Computed values

With DFT (r2SCAN), we obtain for diffusion of hafnium in bulk ruthenium (remark: this method missed its lab check) a migration barrier of the pair of substitutional Hf and a vacancy on Ru sites of 2.36 eV.